Computed values

Within at 0 K, r2SCAN, tetragonal ordered Mg0.5Zn0.5S in P-4m2, tetragonal is found to have a max. clamped EO coefficient rij of 0.95 pm/V, a max. n³r^S/ε (ε parallel to the field) of 1.28 pm/V and a clamped n³r along the optimal direction of 9.2 pm/V.

cubic Cu4(SO4)Te in P2_13, cubic was studied in at 0 K, r2SCAN, where its max. clamped EO coefficient rij equals 5.07 pm/V, its constant-strain n³r normalised by the permittivity along the field for the most favourable direction equals 7.62 pm/V and its maximum clamped electro-optic figure of merit n³r equals 111.1 pm/V.

monoclinic ordered Ga0.125Al0.875N in Cm, monoclinic was studied in at 0 K, r2SCAN, where its max. clamped EO coefficient rij equals 2.07 pm/V, its max. n³r^S/ε (ε parallel to the field) equals 2.11 pm/V and its clamped n³r along the optimal direction equals 19.5 pm/V.

Within at 0 K, r2SCAN+rVV10, rhombohedral InAsO3 in R3m, rhombohedral is found to have a max. clamped EO coefficient rij of 2.66 pm/V, a maximum clamped electro-optic figure of merit n³r of 16.7 pm/V and a constant-strain n³r normalised by the permittivity along the field for the most favourable direction of 2.71 pm/V.

Within at 0 K, r2SCAN+rVV10, orthorhombic TlAsO2 in Pca2_1, orthorhombic is found to have a max. clamped EO coefficient rij of 7.60 pm/V, a maximum clamped electro-optic figure of merit n³r of 70.8 pm/V and a constant-strain n³r normalised by the permittivity along the field for the most favourable direction of 6.79 pm/V.

Within at 0 K, r2SCAN, tetragonal Li2PbMgO4 in I-4m2, tetragonal is found to have a max. clamped EO coefficient rij of 1.91 pm/V, a max. n³r^S/ε (ε parallel to the field) of 0.83 pm/V and a clamped n³r along the optimal direction of 17.9 pm/V.

MgCd2Se3 in Cc was studied in at 0 K, r2SCAN, where its max. clamped EO coefficient rij equals 3.69 pm/V, its max. n³r^S/ε (ε parallel to the field) equals 5.53 pm/V and its clamped n³r along the optimal direction equals 48.2 pm/V.

rhombohedral ZnScGaO4 in R3m, rhombohedral was studied in at 0 K, r2SCAN+rVV10, where its max. clamped EO coefficient rij equals 1.44 pm/V, its maximum clamped electro-optic figure of merit n³r equals 11.3 pm/V and its constant-strain n³r normalised by the permittivity along the field for the most favourable direction equals 0.70 pm/V.

Within at 0 K, r2SCAN, Li2BeGeSe4 in I-4 is found to have a max. clamped EO coefficient rij of 3.88 pm/V, a max. n³r^S/ε (ε parallel to the field) of 6.31 pm/V and a clamped n³r along the optimal direction of 49.5 pm/V.

orthorhombic Mg3MoN4 in Pmn2_1, orthorhombic was studied in at 0 K, r2SCAN+rVV10, where its max. clamped EO coefficient rij equals 1.05 pm/V, its maximum clamped electro-optic figure of merit n³r equals 11.7 pm/V and its constant-strain n³r normalised by the permittivity along the field for the most favourable direction equals 1.18 pm/V.

Within at 0 K, r2SCAN, BaGa2SiS6 in P1 is found to have a max. clamped EO coefficient rij of 4.47 pm/V, a max. n³r^S/ε (ε parallel to the field) of 4.53 pm/V and a clamped n³r along the optimal direction of 50.0 pm/V.

cubic Ca12Be17O29 in F-43m, cubic was studied in at 0 K, r2SCAN, where its max. clamped EO coefficient rij equals 0.13 pm/V, its max. n³r^S/ε (ε parallel to the field) equals 0.08 pm/V and its clamped n³r along the optimal direction equals 0.61 pm/V.

beta-AgAlO2 was studied in at 0 K, r2SCAN, where its max. clamped EO coefficient rij equals 5.28 pm/V, its constant-strain n³r normalised by the permittivity along the field for the most favourable direction equals 4.45 pm/V and its maximum clamped electro-optic figure of merit n³r equals 40.6 pm/V.

orthorhombic Ba2Ge2Te5 in Pna2_1, orthorhombic was studied in at 0 K, r2SCAN+rVV10, where its max. clamped EO coefficient rij equals 8.03 pm/V, its maximum clamped electro-optic figure of merit n³r equals 249.1 pm/V and its constant-strain n³r normalised by the permittivity along the field for the most favourable direction equals 18.19 pm/V.

Within at 0 K, r2SCAN, Nb2O2(Se2O5)(SeO3)2 in Pc is found to have a max. clamped EO coefficient rij of 2.32 pm/V, a max. n³r^S/ε (ε parallel to the field) of 1.43 pm/V and a clamped n³r along the optimal direction of 18.9 pm/V.

Within at 0 K, the Pockels tensor, monoclinic Sn2WO5 in P2_1/c, monoclinic is found to have a max. clamped EO coefficient rij of 0.00 pm/V, a constant-strain n³r normalised by the permittivity along the field for the most favourable direction of 0.00 pm/V and a maximum clamped electro-optic figure of merit n³r of 0.00 pm/V.